| Formula | Space group | System | Theory | Remark | Result |
|---|---|---|---|---|---|
| PuCoC2(010) surface | Amm2, no. 38 | 4.5 Å thick | DFT (PBEsol) | - | net magnetization 1.2 μB per atom |
| KAsSeO6(11-20) surface | P312, no. 149 | 9.7 Å thick | r2SCAN meta-GGA | - | ionization energy 7.6 eV |
| TaFeB4 | P6/mmm, no. 191 | neutral tantalum vacancy, 24-atom simulation cell, with respect to the elemental phases | r2SCAN meta-GGA | doubtful: it includes the strain energy of another functional's geometry | formation energy 2.8 eV |
| AuCu2AlS4 | I-42m, no. 121 | zinc on the aluminum site, substitution level 1/4 | r2SCAN meta-GGA | - | substitution energy E_sub 1.6 eV |
| Ta2S3 | P6_322, no. 182 | antimony on the tantalum site (site 1 of 3), substitution level 1/24 | r²SCAN+SOC | doubtful: it includes the strain energy of another functional's geometry | substitution energy E_sub 4.4 eV |
| Co2In2SnBi | Cm, no. 8 | - | DFT (PBEsol) | - | electronic DOS in a window of about ±0.4 eV centered on the Fermi energy 0.778 states/eV per atom |
| Si2Sb2TeS5 | P1, no. 1 | - | r²SCAN+D3(BJ) | - | electron effective mass m* 0.61 mₑ |
| ZrNiCuAl(110) surface | F-43m, no. 216 | 4.3 Å thick | HSE06 hybrid DFT | - | ionization energy 4.1 eV |